With r2SCAN+rVV10, we obtain for Cs4Y3NpTe8 (space group R-3m) a Np spin moment magnitude (with SOC) of 3.69 μ_B and a spin contribution to the total magnetic moment with SOC of 3.88 μB per formula unit.

With r2SCAN, we obtain for Na2TlNpS4 (space group P2/m) a Np spin moment magnitude (with SOC) of 2.48 μ_B and a S spin moment magnitude (with SOC) of 0.11 μ_B.

Calculations on Rb2Pu3IrO12 (rubidium plutonium iridium oxide) (space group C2, No. 5) with r2SCAN yield an Ir spin moment magnitude (with SOC) of 0.44 μ_B, an O spin moment magnitude (with SOC) of 0.13 μ_B and a spin contribution to the total magnetic moment with SOC of 4.75 μB per formula unit.

With r2SCAN, we obtain for the Zr-Co-Ni-Bi compound Zr4CoNiBi2 (space group Pm, No. 6) a Co spin moment magnitude (with SOC) of 1.24 μ_B.

With r2SCAN, we obtain for Pu2O2Te (space group I4/mmm) a Pu spin moment magnitude (with SOC) of 4.17 μ_B and a spin contribution to the total magnetic moment with SOC of 9.68 μB per formula unit.

With r2SCAN+U+rVV10, we obtain for PbCoBr4 (space group Cmcm) a Co spin moment magnitude (with SOC) of 2.60 μ_B.

Calculations on NaCa2PuF8 (sodium calcium plutonium fluoride) (space group I4/mmm, No. 139) with r2SCAN yield a Pu spin moment magnitude (with SOC) of 4.32 μ_B and a spin contribution to the total magnetic moment with SOC of 4.89 μB per formula unit.

With r2SCAN, we obtain for the Hf-Ti-Fe-Ru compound HfTiFeRu (space group P4mm, No. 99) a Hf spin moment magnitude (with SOC) of 0.15 μ_B, a Ti spin moment magnitude (with SOC) of 0.34 μ_B and a Fe spin moment magnitude (with SOC) of 1.27 μ_B.

With r2SCAN, we obtain for Fr2NaCuF6 (francium sodium copper fluoride) (space group Fm-3m, No. 225) a Cu spin moment magnitude (with SOC) of 1.21 μ_B.

Calculations on NpPuO5 (neptunium plutonium oxide) (space group C2/c, No. 15) with r2SCAN yield a Np spin moment magnitude (with SOC) of 1.45 μ_B, a Pu spin moment magnitude (with SOC) of 2.51 μ_B and a spin contribution to the total magnetic moment with SOC of 4.70 μB per formula unit.

Calculations on AlCm3TiS7 (space group P63, No. 173) with r2SCAN yield an absolute local spin moment on curium including SOC of 6.51 μ_B, a Ti spin moment magnitude (with SOC) of 1.20 μ_B and a spin contribution to the total magnetic moment with SOC of 4.84 μB per formula unit.

Calculations on K3Ba2UTe6 (potassium barium uranium telluride) (space group C2/m, No. 12) with r2SCAN+rVV10 yield a U spin moment magnitude (with SOC) of 1.52 μ_B.